Simulation summary

compound  system  functional  remark  molecular adsorption energy (negative if bound) [eV]
amorphous SiO2 with 4.1 OH per nm²  MoCl5 adsorbed on a full inhibitor layer of butyltrihydroxysilane (bound by Si(nBu)(OH)3 + H* → SiC4H11O2* + H2O; 2.8 per nm²), 1.45 nm² cell  optB88-vdW//r2SCAN+rVV10  not checked against measurements; one patch of a glass that a learned potential made; the slab has a lower form  -1.23
a-Al2O3 with an OH site density of 7.2 sites/nm²  Mo(C6H6)2 adsorbed on a full inhibitor layer of bis(dimethylamino)dimethylsilane (bound by SiMe2(NMe2)2 + H* → SiC4H12N* + C2H7N; 1.8 per nm²), surface cell area 1.11 nm²  r2SCAN+rVV10  not checked against measurements; a structure isn't fully relaxed; one patch of a glass that a learned potential made; the slab has a lower form  -0.63
a-TiO2 with an OH site density of 4.1 sites/nm²  H2O adsorbed on a full inhibitor layer of 3-hexyne (bound by hexyne + H* → C6H11*; 2.7 per nm²), surface cell area 1.46 nm²  optB88-vdW//r2SCAN+rVV10  r2SCAN+rVV10 missed its lab check on layers' densities and losses; one patch of a glass that a learned potential made  -0.79
clean Cu(111) surface  (cyclopentadienyl)tris(dimethylamido)hafnium adsorbed on a full inhibitor layer of hexafluoroacetylacetone (enol) (bound by Hhfac → C5HO2F6* + ½ H2; 2.7 per nm²), less one molecule per cell,, surface cell area 1.48 nm²  r2SCAN+rVV10  not checked against measurements; the inhibitors move aside, over an unknown barrier  -1.24
clean W(110) surface  HfCl4 adsorbed on a full inhibitor layer of trimethoxy(phenyl)silane (bound by SiPh(OMe)3 → SiC9H13O3* + ½ H2; 1.3 per nm²), less one molecule per cell,, surface cell area 1.48 nm²  r2SCAN+rVV10  not checked against measurements  -3.14
bare Ru(0001)  HfCl4 adsorbed on a full inhibitor layer of pyridine (bound by pyridine → pyridine*; 2.5 per nm²), less one molecule per cell,, 1.57 nm² cell  rev-vdW-DF2//r2SCAN+rVV10  not checked against measurements  -2.67
amorphous Si3N4 with 4.3 NH2 and 4.3 NH per nm²  (1,3-cyclohexadiene)(p-cymene)ruthenium adsorbed on a full inhibitor layer of acetic acid (bound by AcOH + NH2* → C2H3O2* + NH3; 4.3 per nm²), less one molecule per cell,, 1.16 nm² cell  optB88-vdW//r2SCAN+rVV10  not checked against measurements; one patch of a glass that a learned potential made; the slab has a lower form  -1.33
bare TiN(100)  bis(tert-butylimido)bis(dimethylamido)molybdenum adsorbed on a full inhibitor layer of ethanol (bound by EtOH → C2H5O* + ½ H2; 6.7 per nm²), less one molecule per cell,, 1.78 nm² cell  r2SCAN+rVV10  not checked against measurements  -0.71
clean Mo(110) surface  MoOF4 adsorbed on a full inhibitor layer of aniline (bound by aniline → C6H6N* + ½ H2; 2.6 per nm²), surface cell area 1.54 nm²  optB88-vdW//r2SCAN+rVV10  not checked against measurements; its electronic state is in doubt; the adsorbed precursor is ionized, so this holds only at about one per cell  -1.68
native oxide of molybdenum, modeled as amorphous MoO3 with 4.1 OH per nm²  MoO2Cl2 adsorbed on a full inhibitor layer of 3-hexyne (bound by hexyne + H* → C6H11*; 2.7 per nm²), surface cell area 1.46 nm²  optB88-vdW//r2SCAN+rVV10  not checked against measurements; one patch of a glass that a learned potential made  -0.78
a-HfO2 with an OH site density of 6.7 sites/nm²  MoCl5 adsorbed on a full inhibitor layer of aniline (bound by aniline + OH* → C6H6N* + H2O; 4.2 per nm²), less one molecule per cell,, surface cell area 1.19 nm²  optB88-vdW//r2SCAN+rVV10  not checked against measurements; includes a rearrangement of the surface; one patch of a glass that a learned potential made  -1.59
amorphous-like RuO2 layer on Ru(0001) with 3.8 surface OH per nm² (modelling Ru's native oxide)  tetrakis(dimethylamido)hafnium adsorbed on a full inhibitor layer of acetic acid (bound by AcOH + OH* → C2H3O2* + H2O; 3.8 per nm²), less one molecule per cell,, surface cell area 1.57 nm²  rev-vdW-DF2//r2SCAN+rVV10  not checked against measurements; a better pose may have been missed; its electronic state is in doubt; one patch of a glass that a learned potential made; the reference layer relaxed to a lower form  -0.89